Simulation summary

Task: estimate the PET-OMAD-S (machine-learned potential) result for Se2SnSr in R-3m.
Answer: ΔE_f -1.22 eV/atom

Q: What does DFT-HSE06 give for 1T-platinum(IV) selenide (lattice parameters set to CrSe2 values)?
A: The calculated lowest direct bandgap is 1.238 eV.

Q: What does MACE-MPA-0 (machine-learned potential) give for BaN3Ti2 in Immm?
A: The B_0 is 147 GPa.

Task: estimate the DFT (LDA) result for Cs2TaF4 in Fmmm.
Answer: mean density of states in a window of roughly ±0.4 eV centred on E_F 0.674 states/eV per atom and ω_max(Γ) of the simulation cell 491.2 cm^-1

Q: What does DFT (LDA) give for InIr2Sc in Fm-3m?
A: The ΔE_f is -0.67 eV/atom.

Q: What does DFT-HSE06 give for AgKTe in P4/nmm?
A: The lowest optical phonon frequency at Γ (imaginary shown as negative) is 32.59 cm^-1.

Task: estimate the DFT (LDA) result for Cd2GeSe6Sn3 in C2/m (remark: doubtful: it includes the strain energy of another functional's geometry).
Answer: mixing enthalpy with respect to P4/mmm CdSnSe2 and P4/mmm GeSnSe2 7.206 meV per atom

Q: What does DFT (LDA) give for MgPb3S4 in C2/m?
A: The effective mass of electrons is 0.24 m0.

Task: estimate the r2SCANh result for InIrMgZr in F-43m (+3% (001) biaxial strain).
Answer: calculated band-gap energy 1.19 eV

Q: What does HLE16 give for KSrHgSb in F-43m?
A: The ε_∞ (isotropic average) is 11.31, the long-wavelength refractive index n_∞ averaged over polarisation directions is 3.364 and the birefringence n_∥ − n_⊥ relative to the optic axis is 0.000.

Task: estimate the OFR2 result for MgNi2In in P63/mmc.
Answer: calculated band-gap energy 0.00 eV

Task: estimate the HISS result for Au5Sn in R32 (-0.75% uniaxial strain along [0001]).
Answer: mean density of states in a window of roughly ±0.2 eV centred on E_F 0.209 states/eV per atom